First-principles data

1. cubic In2O3, Zn_In-Si_In pair, charge 0, C1 symmetry, atom: the defect's Si, with 4 O as neighbours: r2SCAN meta-GGA (remark: the structure may be metastable in r2SCAN) on-site force constant (stiffest axis, with all other atoms held) 38.9 eV/Å², on-site force constant (middle axis, with all other atoms held) 30.8 eV/Å², on-site force constant (softest axis, with all other atoms held) 28.2 eV/Å²
2. hexagonal La2O3 (P-3m1, #164), Si_La-N_O pair, charge +2, at a 4-fold site of O, C1 symmetry, atom: the defect's N, with 1 O, 1 Si and 3 La as neighbours: r2SCAN meta-GGA on-site force constant (stiffest axis, with all other atoms held) 27.6 eV/Å², on-site force constant (middle axis, with all other atoms held) 14.5 eV/Å², on-site force constant (softest axis, with all other atoms held) 3.79 eV/Å²